First-principles data

formula  symmetry  case  functional  remark  result
Ba2WInO6  Fm-3m  neutral W interstitial, 30-atom cell  DFT-PBEsol  -  density of states within about 0.4 eV of the Fermi level 0.413 states/eV per atom
MgCdZn2Te4(11-20) slab  P3m1  d_slab = 6.6 Å  DFT-PBEsol  -  ionization energy 5.6 eV
RbCrCl3  C2/c  Fe dopant on a Cr site (site 2 of 2), 1 of 8 replaced  DFT-PBEsol  not the ground state; doubtful: the moment doesn't fit the electron count, so bands are partly filled on this k-mesh  net spin moment of the cell 31.09 μB; largest spin moment on one atom 3.466 μB
SrRh2Ga2(100) slab  I4/mmm  d_slab = 8.6 Å  SOGGA  -  work function 3.7 eV